Computed values

crystal  symmetry  system  experimental value  theory  remark  result
CsCl-type SrSe  -  -  SrSe (NaCl type, Fm-3m): smallest direct gap 4.47 eV (single crystal, 2 K, direct gap at X point)  HSE06  -  theoretical smallest direct gap 2.181 eV; hole mass (harmonic mean over directions) 0.348 m_e
WS3  No. 221  +1% [111] uniaxial strain, lateral dimensions fixed  -  PBEsol  -  energy relative to the unstrained cell 0.905 meV/atom; uniaxial stress, positive in tension 1.338 GPa
AuZnInSe3  No. 9  ordered, space group P1, 71% unlike pairs  -  HSE06  doubtful: it includes the strain energy of another functional's geometry  energy relative to the Cm order -1.445 meV/atom
NiAgB2F8  P-3m1  -  -  MGGAC  -  spin polarisation near the Fermi level -75.82 %; largest spin moment on one atom 1.286 μB